DFT results

2H-aluminium nitride, Fe–vacancy pair moving on the Al sublattice, path: the lowest for long-range travel within one plane, charge -3 / r²SCAN (remark: a rival form or path lies close; not checked against measurements) / migration volume ΔV_m = ∂E_m/∂P: -3.0 Å3
dissociation of adsorbed MoO2 into adsorbed MoO and O on Mo(321) / harmonic transition-state theory on optB88-vdW//rev-vdW-DF2 (remark: the same calculation in rev-vdW-DF2 missed its lab check on barriers) / lg(k_fwd/s⁻¹) at 200 °C: 3.6 / lg(k_fwd/s⁻¹) at 300 °C: 5.3 / lg(k_fwd/s⁻¹) at 400 °C: 6.5 / log10 k_b (s⁻¹ per site, unit coverages) at 300 °C: 6.1
OH adsorbed on the Rh (111) facet / RPBE//rev-vdW-DF2 (remark: the same calculation in rev-vdW-DF2 missed its lab check) / E_f (vs. H2O(g), H2(g)): 0.53 eV
aqueous-phase Si–Br bond cleavage by H2O in a SiH(SiH3)2–Br cluster representing silicon after halogen etching, 3 further explicit waters, in pure water, an alternative to the lowest path found, direct path with no adduct / ωB97M-V/C-PCM//B3LYP-D4 (remark: this method missed its lab check; rough, as a constrained structure stands in for a saddle) / Gibbs energy of activation at 25 °C taken as the largest increase from the reactants or any preceding minimum: 32.4 kJ/mol
YF3 (010), reaction Y(acac)* + F* + Hacac(g) → Y(acac)2* + HF(g) at a top Y atom (originally bonded to 8 F), 1.66 nm² cell / ωB97M-V//r²SCAN+rVV10 (remark: not checked against measurements; a state may be metastable) / energy change on ligand uptake: -0.07 eV
a-TiO2 slab with 4.1 surface OH per nm², reaction [C6H6N]* + Ru(tmm)(CO)3 → [C6H6N]Ru(tmm)(CO)2* + CO (Ru(tmm)(CO)3 = tricarbonyl(trimethylenemethane)ruthenium) at a full inhibitor layer of aniline (bound by aniline + OH* → C6H6N* + H2O; 2.7 per nm²), 1.46 nm² cell / HSE06-D3(BJ)//r²SCAN+rVV10 (remark: not checked against measurements; one patch of a glass that a learned potential made; the separated products may be too high) / reaction energy from the separated reactants to the separated products: 0.20 eV
the gas-phase ion-pair formation e⁻ + ZnCl(O2CH) → ZnCl⁻ + O2CH⁺ (rearranged) + e⁻ / ωB97M-V//ωB97X-D3(BJ) (remark: not checked against measurements) / reaction threshold energy from thermochemistry at 0 K: 9.74 eV
w-AlN:Y with Y at 41.7% of cation sites, stress-free, one quasi-random Al28Y20N48 cell, uniform polarization reversal through the layered hexagonal structure / r²SCAN / ½ΔP on switching, c-axis component: 98.8 μC/cm2
ZB AlN containing 4.17% magnesium and 2.08% tantalum (cation basis), stress-free, one quasi-random Al45Mg2TaN48 cell / PBEsol (remark: not checked against measurements) / energy above the wurtzite phase: 58.1 meV per formula unit
wurtzite gallium mononitride, P–P complex (P_N–P_N), charge 0, atom: P with 4 Ga at 2.19 to 2.21 Å, part of the defect / r²SCAN ΔSCF (remark: such values missed their lab check, which had only other elements) / P 2p core-level binding energy shift relative to substitutional P on the Ga site in charge state +2: -6.15 eV / P 2p BE shift due to initial-state effects, relative to the P-on-Ga defect at q = +2: -5.67 eV / final-state contribution to the P 2p core-level shift relative to P on the Ga site in charge state +2: -0.48 eV
gaseous Sb(SiMe3), name: (trimethylsilyl)antimony / r²SCAN-D4//ωB97X-D3(BJ) (remark: the singlet is spin-contaminated, so the true gap is probably about twice this) / ΔE_elec(singlet − triplet): 0.27 eV
SiGe (space group F-43m) doped with Sb to 1.5×10²¹ cm⁻³ (6.25% substitution of Si), ordered alloy, periodic array of neutral dopants, at the undoped r2SCAN lattice, no spin-orbit coupling / TASK on r²SCAN geometries (remark: the same calculation in HSE06 missed its lab check; the sampled k-points may miss some valleys) / optical mass m_opt with the donors replaced by host atoms and jellium at the same free-electron count: 0.380 m0 / unscreened Drude plasma energy with the dopants replaced by jellium at the same free-electron density: 2.31 eV
gaseous MnCp2⁺, triplet, cation of: bis(cyclopentadienyl)manganese / ωB97M-V//ωB97X-D3(BJ) / electronic energy of the quintet relative to the triplet: 0.34 eV
the gas-phase dissociation CHF2CF2CHF2⁺ → CHF2CFCHF2⁺ + F, parent molecule: 1,1,2,2,3,3-hexafluoropropane / ωB97M-V//ωB97X-D3(BJ) (remark: not checked against measurements) / dissociation energy at 0 K: 2.89 eV
gaseous ZrCl4⁺, doublet, cation of: zirconium tetrachloride / ωB97X-D3(BJ) / shortest center-to-ligand Zr-Cl distance: 2.260 Å / largest Zr–Cl separation between centre and ligand: 2.402 Å / smallest angle subtended at zirconium by two bonded chlorine atoms: 68 degrees / ∠(Cl–Zr–Cl)_max: 117 degrees
tetragonal zirconium(IV) oxide, Sc at the Zr position / HSE06 / nearest-neighbour distance d_NN of Sc (neighbour: O), charge +1: 2.01 Å / distance of the Sc atom from the lattice site, charge +1: 0.30 Å
w-GaN:Sc with Sc at 41.7% of cation sites, (0001) film at -3% biaxial strain, one quasi-random Ga28Sc20N48 cell / r²SCAN (remark: not checked against measurements) / static k value perpendicular to the c-axis at fixed strain: 10.55 / low-frequency dielectric constant for E ∥ c, clamped cell: 12.12
the Σ3 (110) twist grain boundary in rock-salt TaC / r²SCAN (remark: not checked against measurements) / work of separation of the interface: 3.56 J/m²
near-interface O vacancy in SiO2/Si(001), 5.4 Å into the amorphous SiO2 from interface 2, at a site bonded to 2 Si / r²SCAN (remark: one site in one model; shallow levels aren't counted) / charge state of lowest formation energy over the whole Si band gap: 0.00 e
oxygen vacancy in amorphous In–Ga–Zn–O (In:Ga:Zn = 1:2:1), 171-atom sample no. 4 / r²SCAN (remark: a learned potential made the glass; not checked against measurements) / average site energy over all O sites, referenced to the lowest-energy configuration found, q = +2, local relaxation only: 2.25 eV / σ(E) across all O sites, charge state +2, local relaxation only: 0.93 eV
loss of one H atom from adsorbed SiHBr2 to the surface, forming SiBr2* and H*, on Si-terminated MoSi2(112) in the tetragonal phase / r²SCAN+rVV10//rev-vdW-DF2 (remark: not checked against measurements) / reaction energy with each species adsorbed separately: -0.34 eV
reaction Ru(Cp)* → Ru(cyclo[CCHCHCHCH])* + H* on Ru(0001) precovered with 3.9 CN per nm², 1.02 nm² cell / r²SCAN+rVV10//rev-vdW-DF2 (remark: the same calculation in rev-vdW-DF2 missed its lab check on clean surfaces' barriers; it binds differently on the clean surface) / transition-state destabilization relative to the clean surface, both energies referenced to the gas (positive = less stable): -0.20 eV
bare W(110), MoCl5 adsorbed on a full inhibitor layer of HCOOH (bound by HCOOH → CHO2* + ½ H2; 7.4 per nm²), less one molecule per cell,, 1.48 nm² cell / optB88-vdW//r²SCAN+rVV10 (remark: not checked against measurements) / molecular ΔE_ads (negative for binding): -1.98 eV
O(ads) on the Al (111) facet, 2.0 O atoms/nm², most stable site / rev-vdW-DF2 / maximal displacement magnitude among host atoms: 0.08 Å / elastic strain energy stored in the host lattice: 0.05 eV